At the rev-vdW-DF2 level, bond scission in Mo(NH3)(CO)2* to give Mo(CO)2* and NH3* on a β-Mo2N(001) slab terminated by Mo and N atoms (remark: the surface itself rearranges) shows a length of the breaking Mo-N bond in the transition state of 4.40 Å, a magnitude of the TS imaginary frequency with the slab atoms held fixed of 91 cm-1, a net charge on the adsorbate at the saddle point (Bader partitioning) of -1.50 e and a ZPE correction to the forward barrier of -0.08 eV.